{"compound": "elementary step SiHN(CH3)2* → N(CH3)2* + SiH* on the (210) surface of HfSi", "method": "non-spin-polarized r2SCAN+rVV10//rev-vdW-DF2 in VASP", "remark": "the same calculation in rev-vdW-DF2 missed its lab check; these minima needn't be the lowest", "forward barrier from the local minimum just before the transition state [eV]": 0.536, "reverse barrier from the local minimum just after the transition state [eV]": 0.162}
{"compound": "reaction Al(C2H5)2* + CuCl* → Al(C2H5)2Cl* + Cu* on θ-CuAl2(001)", "method": "non-spin-polarized r2SCAN+rVV10//rev-vdW-DF2 in VASP", "remark": "the same calculation in rev-vdW-DF2 missed its lab check; these minima needn't be the lowest", "forward barrier from the local minimum just before the transition state [eV]": 0.659, "reverse barrier from the local minimum just after the transition state [eV]": 0.537}
{"compound": "SiHF* decomposition to SiF* + H* on ZrSi2(021)", "method": "non-spin-polarized r2SCAN+rVV10//rev-vdW-DF2 in VASP", "remark": "the same calculation in rev-vdW-DF2 missed its lab check; these minima needn't be the lowest", "forward barrier from the local minimum just before the transition state [eV]": 0.005, "reverse barrier from the local minimum just after the transition state [eV]": 0.043}
{"compound": "carbon-depositing step CH2C* → CH2* + C* on the (111) face of rhodium", "method": "non-spin-polarized r2SCAN+rVV10//rev-vdW-DF2 in VASP", "remark": "the same calculation in rev-vdW-DF2 missed its lab check; these minima needn't be the lowest", "forward barrier from the local minimum just before the transition state [eV]": 1.560, "reverse barrier from the local minimum just after the transition state [eV]": 0.989}
{"compound": "the reaction CH2CC* → CHCC* + H* on IrSi(011)", "method": "non-spin-polarized r2SCAN+rVV10//rev-vdW-DF2 in VASP", "remark": "the same calculation in rev-vdW-DF2 missed its lab check; these minima needn't be the lowest", "forward barrier from the local minimum just before the transition state [eV]": 1.191, "reverse barrier from the local minimum just after the transition state [eV]": 1.189}
{"compound": "the reaction CCHCHCC* → CCHCHC* + C* on Ru(0001)", "method": "non-spin-polarized r2SCAN+rVV10//rev-vdW-DF2 in VASP", "remark": "the same calculation in rev-vdW-DF2 missed its lab check; these minima needn't be the lowest", "forward barrier from the local minimum just before the transition state [eV]": 0.868, "reverse barrier from the local minimum just after the transition state [eV]": 1.574}
{"compound": "decomposition of surface-bound HCHO to surface-bound HCO and hydrogen adatom on Ir(111)", "method": "non-spin-polarized r2SCAN+rVV10//rev-vdW-DF2 in VASP", "remark": "the same calculation in rev-vdW-DF2 missed its lab check; these minima needn't be the lowest", "forward barrier from the local minimum just before the transition state [eV]": 0.080, "reverse barrier from the local minimum just after the transition state [eV]": 0.659}
{"compound": "the reaction SiH2F2* → SiH2F* + F* on Mo(110)", "method": "non-spin-polarized r2SCAN+rVV10//rev-vdW-DF2 in VASP", "remark": "the same calculation in rev-vdW-DF2 missed its lab check; these minima needn't be the lowest", "forward barrier from the local minimum just before the transition state [eV]": 0.544, "reverse barrier from the local minimum just after the transition state [eV]": 0.538}
{"compound": "HCHO* decomposition to CH2* + O* on Mo5Si3(110)", "method": "non-spin-polarized r2SCAN+rVV10//rev-vdW-DF2", "remark": "the same calculation in rev-vdW-DF2 missed its lab check; these minima needn't be the lowest", "forward barrier from the local minimum just before the transition state [eV]": 1.168, "reverse barrier from the local minimum just after the transition state [eV]": 2.110}
{"compound": "the reaction CH3CH2CH3* → CH3CH2CH2* + H* on β-Mo2N(001)", "method": "non-spin-polarized r2SCAN+rVV10//rev-vdW-DF2 in VASP", "remark": "the same calculation in rev-vdW-DF2 missed its lab check; these minima needn't be the lowest", "forward barrier from the local minimum just before the transition state [eV]": 0.762, "reverse barrier from the local minimum just after the transition state [eV]": 0.765}
{"compound": "SiBrCl3* decomposition to SiBrCl2* + Cl* on TiSi(210)", "method": "non-spin-polarized r2SCAN+rVV10//rev-vdW-DF2", "remark": "the same calculation in rev-vdW-DF2 missed its lab check; these minima needn't be the lowest", "forward barrier from the local minimum just before the transition state [eV]": 0.404, "reverse barrier from the local minimum just after the transition state [eV]": 1.374}
{"compound": "CH3NH2* decomposition to CH3NH* + H* on NbSi2(10-12)", "method": "non-spin-polarized r2SCAN+rVV10//rev-vdW-DF2", "remark": "the same calculation in rev-vdW-DF2 missed its lab check; these minima needn't be the lowest", "forward barrier from the local minimum just before the transition state [eV]": 0.959, "reverse barrier from the local minimum just after the transition state [eV]": 0.700}
{"compound": "CH3CCH* decomposition to CH3CC* + H* on CoSi(100)", "method": "non-spin-polarized r2SCAN+rVV10//rev-vdW-DF2 in VASP", "remark": "the same calculation in rev-vdW-DF2 missed its lab check; these minima needn't be the lowest", "forward barrier from the local minimum just before the transition state [eV]": 0.569, "reverse barrier from the local minimum just after the transition state [eV]": 0.112}
{"compound": "the reaction CH2OH* → HCHO* + H* on Cu(111)", "method": "non-spin-polarized r2SCAN+rVV10//rev-vdW-DF2 in VASP", "remark": "the same calculation in rev-vdW-DF2 missed its lab check; these minima needn't be the lowest", "forward barrier from the local minimum just before the transition state [eV]": 1.033, "reverse barrier from the local minimum just after the transition state [eV]": 1.036}